Simulation summary

The (100) surface of Au4Ag5In [C2/m] (14.5 Å film) was studied in r2SCAN+D3(BJ)-ATM (remark: doubtful: the k-mesh, or the interpolation on it, may be too coarse), where its vacuum work function equals 4.43 eV. Within HSE, the (100) surface of Ti5Zn2Al [I4/mmm] (9.9 Å film) (remark: doubtful: it includes the strain energy of another functional's geometry) is found to have a specific surface energy of 1.90 J m-2. The (11-20) surface of Ga$_3$N$_2$P [P3m1] (10.2 Å thick) was studied in DFT-LDA, where its IP equals 4.89 eV. Within GGA-PBEsol, the (100) surface of Cu$_2$AgCa$_2$ [C2/c] (14.2 Å thick) is found to have a vacuum work function of 2.78 eV. Within HISS+SOC, the (110) surface of CdSiP$_2$ chalcopyrite (10.0 Å thick) is found to have an IP of 6.16 eV. Sn substituting for Te in kotulskite (PdTe) [P63/mmc] (1 in 16) was studied in r²SCAN, where its lattice parameter along the a axis equals 4.177 Å, its c-axis length equals 5.728 Å, its ⟨d$_{NN}$⟩ (dopant site, 6-fold coordination) equals 2.772 Å and its ΔV$_{atom}$/V$_{atom}$ equals -0.376 %. Neutral interstitial C (C$_{\mathrm{i}}$) in Cu$_5$Ru [C2/m] (30 atoms per supercell) was studied in r2SCAN+D3(BJ), where its density of states N(E) averaged over approximately E$_F$ ± 0.4 eV equals 0.434 states/eV per atom. Within DFT-LDA, the (100) surface of SnIr$_2$U$_2$ [P4/mbm] (7.6 Å thick) (remark: doubtful: it includes the strain energy of another functional's geometry) is found to have a specific surface energy of 2.07 J m-2. Within GGA-PBEsol, PtY$_5$S$_4$ [I4/mmm] is found to have a lowest zone-center optical phonon frequency (negative if imaginary) of 48.29 cm⁻¹. Li$_2$KSb [Pmmn] was studied in GGA-PBEsol, where its S-wave velocity of the polycrystalline material equals 2.081 km/s and its Debye temperature (elastic) equals 229.2 K. A (110) thin film of HgSb$_2$ (t ≈ 10 Å, outermost Sb atoms replaced with As) was studied in GGA-PBEsol, where its mean nearest-neighbor separation equals 2.707 Å, its separation of the outermost nuclei along the surface normal equals 7.934 Å and its shortest interatomic distance between a substituted site and the remainder of the film equals 2.648 Å. Within N12, the (010) surface of ordered LaGa$_{0.5}$Al$_{2.5}$ [Amm2] (13.2 Å thick) (remark: doubtful: it includes the strain energy of another functional's geometry) is found to have a specific surface energy of 1.34 J m-2. Within rev-vdW-DF2, the (001) surface of CuRu$_6$Ta$_5$ [Immm] (6.6 Å thick) is found to have a vacuum work function of 5.17 eV. Within HSE, GaZnNO [Pmc2$_1$] is found to have an atomic volume of 11.7 Å^3/atom. The (11-20) surface of InGa3PAs3 [R3m] (10.1 Å film) was studied in SOGGA (remark: doubtful: it includes the strain energy of another functional's geometry), where its specific surface energy equals 0.63 J m-2. The (001) surface of GaMg$_8$ [I4/mmm] (6.6 Å thick) was studied in r²SCAN, where its vacuum work function equals 3.52 eV. The (110) surface of MoCsO$_3$ [P2$_1$/m] (8.0 Å thick) was studied in DFT-LDA, where its E$_{vac}$ − E$_{CBM}$ equals 3.02 eV. The (101) surface of Sc3AuIn2 [P4/mmm] (12.7 Å film) was studied in GGA-PBEsol, where its density of states N(E) averaged over approximately E$_F$ ± 0.2 eV equals 0.739 states/eV per atom. A neutral In antisite on the Al site (InAl) in AlGa$_3$In$_2$As$_6$ [Pmm2] (48-atom host supercell, chemical potentials taken from the elemental phases) was studied in HSE, where its formation enthalpy equals 0.60 eV. Within rVV10, Sn at the Ta position (SnTa) in 2H-TaS$_2$ (site fraction 1/8) is found to have a density of states N(E) averaged over approximately E$_F$ ± 0.4 eV of 0.559 states/eV per atom. ScPoBr [Pmmn] was studied in DFT-LDA (remark: doubtful: the gap is so narrow that the bands may be crossed or inverted), where its calculated bandgap equals 0.05 eV. Within r²SCAN, Ag substituting for Zn (6-fold site) in Hf3Zn3N [Fd-3m] (1 in 12) is found to have a substitution energy E$_{sub}$ of 0.45 eV. Within GGA-PBEsol, Ca2GeRhSn [C2/m] is found to have a density of states N(E) averaged over approximately E$_F$ ± 0.2 eV of 0.440 states/eV per atom, a polycrystalline shear modulus in the Voigt-Reuss-Hill approximation of 36.90 GPa, an isotropic Young's modulus in the Voigt–Reuss–Hill (VRH) scheme of 92.41 GPa, a VRH Poisson's ratio of 0.252, an isotropic aggregate V$_P$ of 4.522 km/s and a S-wave velocity of the polycrystalline material of 2.603 km/s. Within HSE, SrSiO$_3$ [Pna2$_1$] is found to have a lattice parameter along the a axis of 6.466 Å, a lattice parameter b of 11.28 Å and a c-axis length of 4.704 Å. Within SevenNet-l3i5 (machine-learned potential), substitutional Pt (PtNb) in bcc Nb (site fraction 1/32) is found to have a substitution energy E$_{sub}$ of -1.35 eV. The (100) surface of Cd$_3$Mg$_2$STe$_4$ [Imm2] (6.7 Å thick) was studied in HSE, where its E$_{vac}$ − E$_{CBM}$ equals 3.32 eV. Mn2NiAl3 [P4/mmm] was studied in HISS, where its calculated bandgap equals 0.00 eV. S at the Te position (STe) (site 3 of 3) in MgTe [R3m] (site fraction 1/12) was studied in mBJ, where its calculated largest spacing between adjacent energy levels near the Fermi level equals 3.257 eV and its calculated energy gap between occupied and unoccupied states equals 3.257 eV. When undoped MgTe (phase not stated) is measured, the band gap is 3.49 eV. A neutral Si vacancy (VSi) (site 11 of 11) in Sn$_2$GeSi$_{11}$ [Cm] (42 atoms per supercell) was studied in r²SCAN (remark: doubtful: the moment doesn't fit the electron count, so bands are partly filled on this k-mesh), where its net μ$_{spin}$ per cell equals 1.295 μB and its largest on-site spin moment equals 0.106 μB. Cd$_6$Se$_5$Te [P31m] was studied in GGA-PBEsol, where its atomic volume equals 28.9 Å^3/atom. A (001) thin film of ThC (t ≈ 8 Å, outermost Th atoms replaced with Nb) was studied in PBEsol+SOC, where its density of states N(E) averaged over approximately E$_F$ ± 0.2 eV equals 0.587 states/eV per atom. Within v2-sregTM, a sheet of ZrSe2Cl2 is found to have an E$_{vac}$ − E$_{CBM}$ of 4.49 eV.